Computed values

We ran harmonic transition-state theory on r²SCAN+rVV10//rev-vdW-DF2 on SiH3CH3_ad → CH3_ad + SiH3_ad on Cl-precovered Mo3Si(110) (Si-term., 8.9 Cl_ad/nm²) (simulation cell of 1.35 nm² in the surface plane) (remark: the same calculation in rev-vdW-DF2 missed its lab check on clean surfaces' barriers; the layer rearranges into a higher form than its reference, and a lower one may exist) and found that its log10 of the forward rate constant in s⁻¹ (200 °C) is -22.9, its log10 of the forward rate constant in s⁻¹ (300 °C) is -17.3, its log10 of the forward rate constant in s⁻¹ (400 °C) is -13.4, its log10 of the backward rate constant in s⁻¹ (300 °C, per site at unit coverages) is -0.3 and its log10 of the reaction probability per collision from the gas (300 °C, if the layer doesn't block it) is -29.7.
We ran HSE on a Si-site vacancy close to the interface of a HfO2/SiO2 bilayer on Si(110) (0.6 Å into the Si from interface 4, the lower (110) face of Si against SiO2, at a site bonded to 1 O + 3 Si) (remark: one site in one model; this method missed its lab check) and found that its isotropic Si-29 hyperfine coupling of the atom with the most spin (charge state +1) is -416.9 MHz.
When a single Ru adatom on Cu(111) with Ti in a quarter of its top layer is calculated with r²SCAN+rVV10 (remark: the added element's arrangement is assumed), the distance to the nearest Ti atom (at its lowest site) is 1.97 Å, the height above the clean surface's outermost atom (at its lowest site) is 1.63 Å, the Bader charge (at its lowest site) is -0.39 e and the magnitude of its Hirshfeld spin moment (at its lowest site) is 0.01 μB.
We ran r²SCAN on tantalum at the carbon position (Ta_{C}) in 4H-silicon carbide (4H crystal, defect of charge +2 and spin 2S = 1, Ta sitting off the k-type C lattice site) and found that its on-site force constant of Ta (softest direction) is 15.8 eV/Å², its on-site force constant of Ta (intermediate direction) is 23.6 eV/Å² and its on-site force constant of Ta (stiffest direction) is 34.6 eV/Å².
When polar orthorhombic HfO2 (space group 29) with cation-site Na at 6.25% and compensating O vacancies on 4.69% of the O sublattice (zero pressure, one Hf30Na2O61 SQS) is calculated with r²SCAN (remark: not checked against measurements), the lattice constant a is 5.222 Å, the lattice constant b is 5.046 Å and the lattice constant c is 5.097 Å.
We ran ωB97M-V/C-PCM//B3LYP-D4 on Si nitride Si-N bond cleavage by OH⁻ (SiF3-NHSiH3 cluster, aqueous phase) (microsolvated with 1 extra H2O, 1 mol·L⁻¹ etchant, associative (via adduct)) (remark: this method missed its lab check; with so few waters the separated reactants lie too high, so the etchant seems too reactive) and found that its Gibbs energy of the reactant complex relative to the separated reactants (25 °C) is -39.9 kJ/mol, its Gibbs energy of the first transition state relative to the separated reactants (Si-O forms and 2 H transfers, 25 °C) is 5.0 kJ/mol, its Gibbs energy of the intermediate relative to the separated reactants (adduct, 25 °C) is -125.2 kJ/mol, its Gibbs energy of the second transition state relative to the separated reactants (Si-N breaks and 2 H transfers, 25 °C) is -45.7 kJ/mol and its Gibbs energy of the product complex relative to the separated reactants (25 °C) is -138.5 kJ/mol.
We ran r²SCAN on an O atom (bonded to 3 In and 1 Ga; 2.52 Å from the defect) at an O vacancy holding two H (charge 0; as two H on metals; the missing O was bonded to 2 In and 1 Ga; nearest metals In at 1.8 Å, In at 2.1 Å, Ga at 2.9 Å, In at 3.2 Å and In at 3.5 Å) in amorphous oxide with a metal composition of In:Ga:Zn = 10:1:1 (remark: such values missed their lab check; a learned potential made the glass) and found that its quadrupole coupling C_Q of ¹⁷O is -3.20 MHz and its field-gradient asymmetry η is 0.45.
When a surface Al atom (bonded to 3 O, and to Cl of the adsorbate; 0.4 Å above the adsorbate-free surface's top heavy atom; one of 3 alike) beside intact adsorbed GaCl3 on bare α-Al2O3(0001) (coverage 0.73 per nm²) is calculated with PBEsol ΔSCF on r²SCAN+rVV10 geometries (remark: its lab check passed, but had no case like this; its calibration, in a metal, may not carry over), the core-level Al 2p3/2 binding energy (from the vacuum level of the adsorbate-free surface, calibrated to one measured line) is 78.95 eV.
We ran PBEsol on HSE06 geometries on mercury at the gallium position (Hg_{Ga}) in cubic gallium(III) phosphide (spin-1/2 center with charge 0, near-Cs symmetry) (remark: probably depends on the cell's size; sensitive to the k-mesh) and found that its net spin on all the Ga atoms is 0.12 electrons, its net spin on all the Hg atoms is 0.04 electrons and its net spin on all the P atoms is 0.84 electrons.
We ran HSE06-D3(BJ)//r²SCAN+rVV10 with a CCSD(T) cluster correction on the reaction Ga(CH3)2* + H* → GaCH3* + CH4(g) (elimination from an adsorbed fragment; the group's CH3 leaves with the other site's H) at the two atoms of one dimer (Ge-Ga(CH3)2 and Ge-H) on otherwise H-covered Si(001)-2×1 (2.36 nm² cell) (remark: not checked against measurements) and found that its reaction energy (to the separated products) is 0.74 eV, its reaction energy (to the adsorbed products, before desorption) is 0.56 eV and its desorption energy of the gaseous product is 0.18 eV.
When zinc at the bismuth position (Zn_{Bi}) in tellurobismuthite (bismuth(III) telluride) is calculated with HSE06 + a hydrogenic model with r²SCAN's band mass (remark: spin-orbit coupling matters here, and is left out; this method missed its lab check), the transition level above valence band (0/-1) is 0.00 eV and the transition level below conduction band (0/-1) is 0.86 eV.
When an O atom (bonded to 1 In, 1 Ga and 1 Zn; 3.05 Å from the defect) at an O vacancy (charge 0; the missing O was bonded to 2 In and 2 Zn; nearest metals In at 1.9 Å, In at 1.9 Å, Zn at 2.2 Å, Zn at 2.3 Å and Ga at 3.4 Å) in a-InGaZnO4 obtained at a quenching rate of 3 K ps⁻¹ is calculated with r²SCAN (remark: such values missed their lab check; a learned potential made the glass), the quadrupole coupling C_Q of ¹⁷O is 4.68 MHz and the field-gradient asymmetry η is 0.07.
When erbium at the gallium position (Er_{Ga}) in zinc-blende gallium(III) arsenide (uncharged) is calculated with PBEsol (partly with r²SCAN force constants) + T-matrix (remark: not checked against measurements; from a small supercell, whose images affect the defect strongly), the lowest resonant phonon-scattering frequency (sharp or broad, from the scattering phase shifts) is 1.2 THz.
We ran HSE06 on r²SCAN geometries on an O atom (of a hydroxyl; neighbours In at 2.27 Å (which has 6 O), In at 2.31 Å (4 O), In at 2.32 Å (6 O); H at 0.983 Å; 0.98 Å from the defect) at interstitial H (charge -1; as a hydroxyl; nearest metals Zn at 2.4 Å, In at 2.6 Å, In at 2.7 Å, Zn at 2.8 Å and In at 2.9 Å) in amorphous In-Zn oxide (In:Zn = 2:1) (remark: such values missed their lab check; a learned potential made the glass; it may ionize in a larger cell; metals trap two of the electrons, and in HSE06 such forms are almost never as stable as charge +1; includes a lasting rearrangement of the glass) and found that its quadrupole coupling C_Q of ¹⁷O is -4.99 MHz and its field-gradient asymmetry η is 0.56.
We ran rev-vdW-DF2 on the band of the in-plane vibration of H bonded to three Mo (mixed with the up-and-down vibration of H bonded to three Mo; the higher in wavenumber of 2 such; one mode per cell) at the reacting site after the step H2O → OH* + H* (H2O dissociates at a bond to H) on O-covered Mo(110) (2×1, 0.5 ML, threefold hollows) (lateral cell size 1.1 nm²) (remark: not checked against measurements; the product may have lower forms) and found that its infrared intensity (per cell, field normal to the surface) is 0.8 km/mol.
We ran optB86b-vdW on r²SCAN geometries on cobalt hopping between interstitial positions in zirconium disilicide (space group Cmcm) (lattice parameters ordered b > a > c) (remark: not checked against measurements) and found that its migration barrier (along [001]) is 3.60 eV, its upper bound on the migration barrier (within the (010) plane) is 3.64 eV, its upper bound on the migration barrier (in all three dimensions) is 4.68 eV and its solution energy at the highest saddle (against bulk Co) is 2.31 eV.
When the reaction Ni(tmeda)Cl* → NiCl* + tmeda* on Ni(111) (tmeda: tetramethylethylenediamine) is calculated with RPBE//rev-vdW-DF2 (remark: only an estimate, as no saddle converged), the activation barrier from the adsorbed reactant is 1.58 eV.
When Si–O bond cleavage in Si(OSiH3)F2-OSiH3 (a cluster model of SiO2) by F⁻ in aqueous solution (explicit solvation by 2 further H2O, 1 mol/L etchant, second pathway other than the lowest identified, proceeding associatively) is calculated with r²SCAN-D4/SMD//B3LYP-D4 (remark: this method missed its lab check; rough, as a constrained structure stands in for a saddle), the Gibbs energy barrier at 25 °C (largest rise from the reactants or any minimum reached first) is 51.4 kJ/mol.
We ran HSE06 ΔSCF on r²SCAN geometries on the metal atom (of those within 4 Å) whose 1s level changes most at an O vacancy (charge +2) in amorphous In-Ga-Zn oxide (In:Ga:Zn = 1:4:1) (remark: not checked against measurements; a learned potential made the glass; most sites include a lasting rearrangement of the glass) and found that its scatter (1σ) of the core-level Ga 2p binding-energy shift (over 21 sites where that is Ga) is 0.45 eV and its scatter (1σ) of the core-level Zn 2p binding-energy shift (over 8 sites where that is Zn) is 0.42 eV.
When rhenium at the tungsten position (Re_{W}) in 2H-tungsten diselenide (total spin moment of 0 μB in the +1 charge state and 1 μB in the 0 charge state) is calculated with HSE (remark: such values missed their lab check), the relaxation energy (charge +1, from the geometry of charge 0) is 0.29 eV, the Huang Rhys factor (charge +1, from the geometry of charge 0) is 20, the effective phonon energy (charge +1, along the +1/0 configuration coordinate) is 15 meV, the relaxation energy (charge 0, from the geometry of charge +1) is 0.18 eV, the Huang Rhys factor (charge 0, from the geometry of charge +1) is 13 and the effective phonon energy (charge 0, along the +1/0 configuration coordinate) is 14 meV.
When an O atom (bonded to 1 In and 2 Ga; 2.36 Å from the defect) at an O vacancy with one H 2.1 Å away (charge -1; as H on metal; the missing O was bonded to 1 In and 2 Ga; the metals nearest to the vacant site are Ga at 1.4 Å, In at 1.7 Å, Ga at 2.5 Å, Ga at 3.4 Å and Ga at 3.4 Å) in amorphous oxide of In and Ga in the atomic ratio 1:1 is calculated with r²SCAN (remark: such values missed their lab check; a learned potential made the glass; the structure isn't a minimum in HSE06; metals trap two of the electrons, and in HSE06 such forms are almost never as stable as charge +1), the quadrupole coupling C_Q of ¹⁷O is 4.19 MHz and the field-gradient asymmetry η is 0.81.
We ran r²SCAN on HSE06 geometries on Al on C's site next to Be on C's site in C (space group Fd-3m) (charge +1, spin 1, about C3v symmetry, nucleus: C with 3 C at 1.51 to 1.58 Å, 1 Be at 1.66 Å and 1 Al at 2.14 Å, 3.02 Å from the atom with the most spin, mean of 3 alike) (remark: in a test radical the isotropic part was over 25% off the all-electron value) and found that its isotropic ¹³C hyperfine coupling a is 4.87 MHz and its axial ¹³C hyperfine coupling b (A∥ = a + 2b) is 2.50 MHz.
We ran HSE06 on r²SCAN geometries on an In atom (bonded to 6 O; 3.65 Å from the defect) (the higher in coupling of 2 such) at interstitial H (charge -1; as H on metal; nearest metals Ga at 1.6 Å, Ga at 2.9 Å, In at 3.0 Å, Zn at 3.5 Å and Ga at 3.5 Å) in amorphous oxide with a metal composition of In:Ga:Zn = 3:2:1 (remark: such values missed their lab check, which had only other elements; a learned potential made the glass; usually not the lowest form at this charge) and found that its quadrupole coupling C_Q of ¹¹⁵In is 220 MHz.
We ran r²SCAN with HSE06 band edges on rhodium at the hafnium position (Rh_{Hf}) in ordered Hf0.5Zr0.5O2 (space group P-1) (ordered alloy) and found that its zero phonon line (electron capture at charge 0) is 3.41 eV, its relaxation energy (electron capture at charge 0) is 0.75 eV, its mean phonon energy (electron capture at charge 0) is 67 meV, its lower bound on the Huang Rhys factor (electron capture at charge 0) is 11.3, its classical barrier to nonradiative capture (electron capture at charge 0) is 2.34 eV and its emission width at 300 K (electron capture at charge 0) is 0.57 eV.